Calculations on a Ga atom (bonded to 4 O; to 5 O without the defect; 2.14 Å from the defect) at an O vacancy holding one H (charge -1; as H on metal; the missing O was bonded to 1 In, 1 Ga and 1 Zn; nearest metals In at 1.8 Å, Zn at 1.9 Å, Ga at 2.1 Å, In at 2.7 Å and In at 3.5 Å) in InGaZnO4 (amorphous) with HSE06 on r²SCAN geometries (remark: such values missed their lab check; a learned potential made the glass; it may ionize in a larger cell; metals trap two of the electrons, and in HSE06 such forms are almost never as stable as charge +1) yield a ⁷¹Ga QCC (C_Q) of 30.3 MHz.